DFT results

compound	symmetry	method	remark	hole mass (harmonic mean over directions) [m_e]
MgSb2O6	No. 162	DFT (PBEsol)	doubtful	3.071